[scalar-relativistic r2SCAN] an isolated pair of neutral Sr and I atoms, lowest electronic state found, spin-unrestricted: net number of unpaired electrons at 0.35 Å = 3, net number of unpaired electrons at 0.4 Å = 1, net number of unpaired electrons at 0.45 Å = 1, net number of unpaired electrons at 0.5 Å = 5, net number of unpaired electrons at 0.6 Å = 1, net number of unpaired electrons at 0.7 Å = 1
[scalar-relativistic r2SCAN] free pair of neutral nickel and ruthenium atoms, for the lowest-energy unrestricted determinant found (remark: spin-contaminated, so the true ground state's may differ): net number of unpaired electrons at 1 Å = 2, net number of unpaired electrons at 1.1 Å = 2
[scalar-relativistic Hartree-Fock] free pair of neutral aluminum and molybdenum atoms, for the lowest-energy unrestricted determinant found (remark: unlike r2SCAN's): net number of unpaired electrons at 0.6 Å = 3, net number of unpaired electrons at 0.8 Å = 3, net number of unpaired electrons at 1.1 Å = 3, net number of unpaired electrons at 1.8 Å = 5, net number of unpaired electrons at 2.4 Å = 7
[scalar-relativistic r2SCAN] free pair of neutral silver and tin atoms, for the lowest-energy unrestricted determinant found: net number of unpaired electrons at 0.35 Å = 3, net number of unpaired electrons at 0.4 Å = 1, net number of unpaired electrons at 0.45 Å = 1, net number of unpaired electrons at 0.6 Å = 1, net number of unpaired electrons at 0.7 Å = 1, net number of unpaired electrons at 0.8 Å = 1
[scalar-relativistic Hartree-Fock] free pair of neutral scandium and tantalum atoms, for the lowest-energy unrestricted determinant found (remark: unlike r2SCAN's): net number of unpaired electrons at 1.3 Å = 2, net number of unpaired electrons at 1.4 Å = 2, net number of unpaired electrons at 1.5 Å = 2, net number of unpaired electrons at 1.6 Å = 2, net number of unpaired electrons at 2 Å = 4, net number of unpaired electrons at 2.2 Å = 4
[scalar-relativistic r2SCAN] free pair of neutral boron and lutetium atoms, for the lowest-energy unrestricted determinant found: net number of unpaired electrons at 1.6 Å = 0.00, net number of unpaired electrons at 1.8 Å = 4
[scalar-relativistic ωB97M-V] free pair of neutral manganese and tungsten atoms, for the lowest-energy unrestricted determinant found (remark: unlike r2SCAN's): net number of unpaired electrons at 0.7 Å = 1
[scalar-relativistic LDA] an isolated pair of neutral Be and K atoms, lowest electronic state found, spin-unrestricted (remark: unlike r2SCAN's): net number of unpaired electrons at 1.5 Å = 1, net number of unpaired electrons at 1.6 Å = 1
[scalar-relativistic r2SCAN] free pair of neutral hydrogen and lutetium atoms, for the lowest-energy unrestricted determinant found: net number of unpaired electrons at 0.7 Å = 0.00, net number of unpaired electrons at 0.8 Å = 0.00, net number of unpaired electrons at 0.9 Å = 0.00, net number of unpaired electrons at 1 Å = 0.00, net number of unpaired electrons at 1.1 Å = 0.00, net number of unpaired electrons at 1.2 Å = 0.00
[scalar-relativistic r2SCAN] free pair of neutral helium and sodium atoms, for the lowest-energy unrestricted determinant found: net number of unpaired electrons at 0.05 Å = 1, net number of unpaired electrons at 0.07 Å = 1, net number of unpaired electrons at 0.1 Å = 1, net number of unpaired electrons at 0.125 Å = 1, net number of unpaired electrons at 0.15 Å = 1, net number of unpaired electrons at 0.2 Å = 1
[scalar-relativistic Hartree-Fock] free pair of neutral carbon and titanium atoms, for the lowest-energy unrestricted determinant found (remark: unlike r2SCAN's): net number of unpaired electrons at 0.4 Å = 2, net number of unpaired electrons at 0.45 Å = 2, net number of unpaired electrons at 0.5 Å = 2, net number of unpaired electrons at 1 Å = 2, net number of unpaired electrons at 1.1 Å = 2, net number of unpaired electrons at 1.4 Å = 2
[scalar-relativistic CCSD(T)] free pair of neutral lithium and gold atoms, for the lowest-energy unrestricted determinant found (remark: unlike r2SCAN's): net number of unpaired electrons at 0.3 Å = 0.00
[scalar-relativistic ωB97M-V] free pair of neutral titanium and thallium atoms, for the lowest-energy unrestricted determinant found (remark: unlike r2SCAN's): net number of unpaired electrons at 0.5 Å = 1, net number of unpaired electrons at 1.2 Å = 3, net number of unpaired electrons at 2.4 Å = 3
[scalar-relativistic r2SCAN] free pair of neutral chlorine and nickel atoms, for the lowest-energy unrestricted determinant found: net number of unpaired electrons at 0.5 Å = 1, net number of unpaired electrons at 0.6 Å = 1, net number of unpaired electrons at 0.7 Å = 1, net number of unpaired electrons at 0.8 Å = 1, net number of unpaired electrons at 0.9 Å = 1, net number of unpaired electrons at 1 Å = 1
[scalar-relativistic PBE0] free pair of neutral sulfur and xenon atoms, for the lowest-energy unrestricted determinant found (remark: unlike r2SCAN's): net number of unpaired electrons at 0.6 Å = 4
[scalar-relativistic r2SCAN] free pair of neutral tin and rhenium atoms, for the lowest-energy unrestricted determinant found (remark: spin-contaminated, so the true ground state's may differ): net number of unpaired electrons at 0.45 Å = 1, net number of unpaired electrons at 1.5 Å = 1, net number of unpaired electrons at 2.2 Å = 3, net number of unpaired electrons at 2.4 Å = 3
[scalar-relativistic PBE0] an isolated pair of neutral Ne and Ni atoms, lowest electronic state found, spin-unrestricted (remark: unlike r2SCAN's): net number of unpaired electrons at 1.6 Å = 0.00
[scalar-relativistic r2SCAN] an isolated pair of neutral Mg and Ga atoms, lowest electronic state found, spin-unrestricted: net number of unpaired electrons at 1.2 Å = 3, net number of unpaired electrons at 1.3 Å = 3, net number of unpaired electrons at 1.4 Å = 3, net number of unpaired electrons at 1.5 Å = 3, net number of unpaired electrons at 1.6 Å = 3, net number of unpaired electrons at 1.8 Å = 3
[scalar-relativistic CCSD(T)] an isolated pair of neutral Cl and Rh atoms, lowest electronic state found, spin-unrestricted (remark: unlike r2SCAN's): net number of unpaired electrons at 0.35 Å = 0.00, net number of unpaired electrons at 1 Å = 0.00
[scalar-relativistic MP2] free pair of neutral niobium and rhodium atoms, for the lowest-energy unrestricted determinant found (remark: less sure, as one determinant describes the pair poorly; unlike r2SCAN's): net number of unpaired electrons at 2 Å = 0.00
[scalar-relativistic CCSD(T)] free pair of neutral nitrogen and iron atoms, for the lowest-energy unrestricted determinant found (remark: unlike r2SCAN's): net number of unpaired electrons at 0.35 Å = 1, net number of unpaired electrons at 0.4 Å = 1, net number of unpaired electrons at 0.5 Å = 1, net number of unpaired electrons at 1.3 Å = 1
[scalar-relativistic r2SCAN] free pair of neutral technetium and bismuth atoms, for the lowest-energy unrestricted determinant found: net number of unpaired electrons at 1.6 Å = 2, net number of unpaired electrons at 1.8 Å = 2
[scalar-relativistic LDA] free pair of neutral nitrogen and cobalt atoms, for the lowest-energy unrestricted determinant found (remark: unlike r2SCAN's): net number of unpaired electrons at 1.2 Å = 0.00, net number of unpaired electrons at 1.3 Å = 0.00, net number of unpaired electrons at 1.4 Å = 0.00
[scalar-relativistic Hartree-Fock] free pair of neutral fluorine and bismuth atoms, for the lowest-energy unrestricted determinant found (remark: unlike r2SCAN's): net number of unpaired electrons at 0.25 Å = 2, net number of unpaired electrons at 0.3 Å = 2, net number of unpaired electrons at 0.35 Å = 2